Computed values

Task: estimate the PBEsol result for the titanium palladium germanide Ti$_4$Pd$_7$Ge$_6$ (Im$\bar{3}$m).
Answer: DOS near E$_F$ (about ±0.4 eV) 0.869 states/eV per atom